Task: estimate the r²SCANh result for Cu2ZnGeSe4 (space group Pmn21) (+1.6% biaxial strain in the (100) plane).
Answer: computed electronic band gap 0.75 eV
Experiment gives unstrained Cu2ZnGeSe4 (phase not stated) a band gap of 1.63 eV (direct).